Computed values

Calculations on VTa2NbC4 in Cmmm with PBEsol yield an elastic Debye temperature θ_D of 680.8 K.
With PBEsol, we obtain for Na2ZnHfSeS3 in Cm an elastic Debye temperature θ_D of 136.6 K.
With rev-vdW-DF2, we obtain for HgAsAlSeTe3 in P1 an elastic Debye temperature θ_D of 143.3 K.
Calculations on RuGe2 in I4/mcm with HSE06 yield an elastic Debye temperature θ_D of 416.0 K.
With PBEsol, we obtain for Ba2MgS2I2 in I4/mmm an elastic Debye temperature θ_D of 216.5 K.
Calculations on CuCdScS3 in Cm with PBEsol yield an elastic Debye temperature θ_D of 220.2 K.
Calculations on Ga5N3PAs in Imm2 with PET-OMAD-S (machine-learned potential) yield an elastic Debye temperature θ_D of 438.0 K.
Calculations on SrAuSi2P3 in P21/m with SevenNet-0 (machine-learned potential) yield an elastic Debye temperature θ_D of 155.3 K.